At the r²SCAN level, YMnPd6 [P4/mmm] shows a nearest-neighbour Mn–Pd distance of 2.75 angstrom, a nearest-neighbour Pd–Pd distance of 2.75 angstrom and a nearest-neighbour Y–Pd distance of 2.84 angstrom. At the r²SCAN+rVV10 level, Ag6RhBr12 [R-3, #148] shows a nearest-neighbour Rh–Br distance of 2.48 angstrom and a nearest-neighbour Ag–Br distance of 2.60 angstrom. At the r²SCAN level, CaCu2 [C2/m, #12] shows a nearest-neighbour Cu–Cu distance of 2.42 angstrom and a nearest-neighbour Ca–Cu distance of 2.99 angstrom. According to r²SCAN, Sc3Co2Sn4 [C2/m, #12] has a nearest-neighbour Co–Sn distance of 2.53 angstrom, a nearest-neighbour Sc–Co distance of 2.71 angstrom and a nearest-neighbour Sc–Sn distance of 2.96 angstrom. According to r²SCAN, Li4Ca2ThAs4 [Immm, #71] has a nearest-neighbour Li–As distance of 2.59 angstrom, a nearest-neighbour Th–As distance of 2.96 angstrom and a nearest-neighbour Ca–As distance of 3.07 angstrom. At the r²SCAN level, CoNi2CuAl4 [R-3m, #166] shows a nearest-neighbour Ni–Al distance of 2.45 angstrom, a nearest-neighbour Co–Al distance of 2.46 angstrom and a nearest-neighbour Cu–Al distance of 2.51 angstrom. At the r²SCAN+U level, YTiSi2O7 [C2, #5] shows a nearest-neighbour Si–O distance of 1.62 angstrom, a nearest-neighbour Ti–O distance of 2.01 angstrom and a nearest-neighbour Y–O distance of 2.21 angstrom. According to r²SCAN, MgTiPtZn [F-43m, #216] has a nearest-neighbour Mg–Zn distance of 2.70 angstrom and a nearest-neighbour Ti–Pt distance of 2.70 angstrom. According to r²SCAN, Tl2CaF4 [I4/mmm, #139] has a nearest-neighbour Ca–F distance of 2.21 angstrom and a nearest-neighbour Tl–F distance of 2.56 angstrom. According to r²SCAN+U, KTlNiF6 [P-31c, #163] has a nearest-neighbour Ni–F distance of 2.01 angstrom, a nearest-neighbour Tl–F distance of 2.18 angstrom and a nearest-neighbour K–F distance of 2.66 angstrom. According to r²SCAN+rVV10, SnGeOF2 [C2/m, #12] has a nearest-neighbour Ge–O distance of 1.84 angstrom, a nearest-neighbour Ge–F distance of 1.93 angstrom and a nearest-neighbour Sn–O distance of 2.12 angstrom. According to r²SCAN+rVV10, C7H9NO [Pc, #7] has a nearest-neighbour H–O distance of 1.00 angstrom, a nearest-neighbour H–N distance of 1.01 angstrom, a nearest-neighbour C–H distance of 1.08 angstrom, a nearest-neighbour C–O distance of 1.35 angstrom and a nearest-neighbour C–C distance of 1.39 angstrom. According to r²SCAN, SrCuMg30O32 [P4/mmm] has a nearest-neighbour Cu–O distance of 1.90 angstrom, a nearest-neighbour Mg–O distance of 1.96 angstrom and a nearest-neighbour Sr–O distance of 2.30 angstrom. According to r²SCAN, NiRuGa2 [P4/mmm] has a nearest-neighbour Ni–Ga distance of 2.55 angstrom and a nearest-neighbour Ru–Ga distance of 2.55 angstrom. According to r²SCAN, K2NaSbF6 [P21/c] has a nearest-neighbour Sb–F distance of 2.20 angstrom, a nearest-neighbour Na–F distance of 2.28 angstrom and a nearest-neighbour K–F distance of 2.66 angstrom. According to r²SCAN, LaMo2O7F [P2/c] has a nearest-neighbour Mo–O distance of 1.70 angstrom and a nearest-neighbour La–F distance of 2.29 angstrom. At the r²SCAN level, ScRuRhIn [F-43m, #216] shows a nearest-neighbour Ru–In distance of 2.77 angstrom, a nearest-neighbour Sc–Rh distance of 2.77 angstrom and a nearest-neighbour Sc–Ru distance of 2.77 angstrom. According to r²SCAN, Ni5GaB2 [Immm, #71] has a nearest-neighbour Ni–B distance of 2.01 angstrom and a nearest-neighbour Ni–Ga distance of 2.52 angstrom. At the r²SCAN+rVV10 level, C9H16ClNO5 [P-1, #2] shows a nearest-neighbour H–O distance of 0.97 angstrom, a nearest-neighbour H–N distance of 1.03 angstrom, a nearest-neighbour C–H distance of 1.08 angstrom, a nearest-neighbour C–O distance of 1.22 angstrom, a nearest-neighbour C–C distance of 1.39 angstrom and a nearest-neighbour H–Cl distance of 2.15 angstrom. According to r²SCAN+rVV10, K4Au2SbAs [Amm2] has a nearest-neighbour Au–As distance of 2.50 angstrom, a nearest-neighbour Au–Sb distance of 2.65 angstrom, a nearest-neighbour K–K distance of 3.36 angstrom and a nearest-neighbour K–As distance of 3.40 angstrom. According to r²SCAN+rVV10, C4H6O4Zn [P2_1/c, #14] has a nearest-neighbour H–C distance of 1.09 angstrom, a nearest-neighbour C–O distance of 1.27 angstrom and a nearest-neighbour Zn–O distance of 1.94 angstrom. At the r²SCAN+rVV10 level, C16H17F3N2O2 [P-1, #2] shows a nearest-neighbour C–H distance of 1.08 angstrom, a nearest-neighbour C–O distance of 1.23 angstrom, a nearest-neighbour C–N distance of 1.30 angstrom, a nearest-neighbour N–N distance of 1.32 angstrom, a nearest-neighbour C–C distance of 1.34 angstrom and a nearest-neighbour C–F distance of 1.35 angstrom. At the r²SCAN level, La2Zn3Al5 [Ibam] shows a nearest-neighbour Zn–Al distance of 2.50 angstrom and a nearest-neighbour La–Zn distance of 3.27 angstrom. At the r²SCAN level, La3Pd2Sn4 [C2/m, #12] shows a nearest-neighbour Pd–Sn distance of 2.61 angstrom, a nearest-neighbour La–Pd distance of 3.27 angstrom and a nearest-neighbour La–Sn distance of 3.39 angstrom. At the r²SCAN level, Ag5Cu3HP4O16 [C2/c] shows a nearest-neighbour H–O distance of 1.19 angstrom, a nearest-neighbour P–O distance of 1.51 angstrom, a nearest-neighbour Cu–O distance of 1.92 angstrom and a nearest-neighbour Ag–O distance of 2.31 angstrom. At the r²SCAN+U level, Sr3LaFe2Ta2O12 [P1, #1] shows a nearest-neighbour Ta–O distance of 1.93 angstrom, a nearest-neighbour Fe–O distance of 2.02 angstrom, a nearest-neighbour La–O distance of 2.42 angstrom and a nearest-neighbour Sr–O distance of 2.50 angstrom. According to r²SCAN, Ni9Pt2Cu [P4/mmm, #123] has a nearest-neighbour Ni–Cu distance of 2.47 angstrom, a nearest-neighbour Ni–Ni distance of 2.47 angstrom and a nearest-neighbour Ni–Pt distance of 2.55 angstrom. At the r²SCAN level, PdZn15 [P-6m2, #187] shows a nearest-neighbour Zn–Zn distance of 2.64 angstrom and a nearest-neighbour Pd–Zn distance of 2.66 angstrom. According to r²SCAN, Sr2PdCuIn4 [Amm2, #38] has a nearest-neighbour Cu–In distance of 2.70 angstrom, a nearest-neighbour Pd–In distance of 2.78 angstrom, a nearest-neighbour Sr–Pd distance of 3.14 angstrom and a nearest-neighbour Sr–Cu distance of 3.18 angstrom. At the r²SCAN level, Ba8Sr2Au [C2/m, #12] shows a nearest-neighbour Ba–Au distance of 3.25 angstrom, a nearest-neighbour Ba–Ba distance of 4.36 angstrom, a nearest-neighbour Sr–Sr distance of 4.41 angstrom and a nearest-neighbour Ba–Sr distance of 4.44 angstrom. According to r²SCAN, strontium gallium tantalate (Sr2GaTaO6) [C2/m, #12] has a nearest-neighbour Ga–O distance of 1.98 angstrom, a nearest-neighbour Ta–O distance of 1.98 angstrom and a nearest-neighbour Sr–O distance of 2.59 angstrom. At the r²SCAN level, Hf6PtAs2 [P-62m] shows a nearest-neighbour Hf–Pt distance of 2.65 angstrom and a nearest-neighbour Hf–As distance of 2.82 angstrom.